Ca₃Mg (Pm3̄m, cubic) | WC | ΔHf -0.01 eV per atom
YSbO₄ (Cmmm, orthorhombic) | HSE06 (remark: doubtful: it includes the strain energy of another functional's geometry) | ΔHf -2.44 eV per atom
TiSiC₂ (Pmn2₁, orthorhombic) | r2SCAN | ΔHf -0.26 eV per atom
Zr₄ZnSiC₂ (P6̄m2, hexagonal) | PBEsol | ΔHf -0.70 eV per atom
GaSeI (P2₁/m, monoclinic) | rVV10 | ΔHf -0.66 eV per atom
Ge₃Si₆C (R3m, rhombohedral) | PET-OMAD-S (machine-learned potential) | ΔHf 0.20 eV per atom
Hf₂ZrS₄Se₂ (Cm, monoclinic) | vdW-DF3-opt1 | ΔHf -1.62 eV per atom
MgCu₂SiSe₄ (Pmn2₁, orthorhombic) | HSE06 | ΔHf -0.69 eV per atom
K₄SeSO₆ (P3m1, trigonal) | LDA (remark: doubtful: it includes the strain energy of another functional's geometry) | ΔHf -1.88 eV per atom
Ca4La3YZn4 (Cm) | r2SCAN | ΔHf -0.18 eV per atom
Mo2Si2C (P63/mmc) | r2SCAN | ΔHf -0.05 eV per atom
MgTi₂W (P4/mmm, tetragonal) | RPA@r2SCAN | ΔHf 0.09 eV per atom
TiCu₅ (Cmmm, orthorhombic) | LDA (remark: doubtful: it includes the strain energy of another functional's geometry) | ΔHf 0.02 eV per atom
CaAlAs (I4/mmm) | r2SCAN | ΔHf -0.69 eV per atom
SrRuIrAs₂ (I4̄m2, tetragonal) | HSE06 | ΔHf -0.81 eV per atom
AlB2-type MgB₂ (P6/mmm, hexagonal) | r2SCAN-L | ΔHf -0.19 eV per atom [experiment: formation enthalpy -13.3 kcal/mol (298 K)]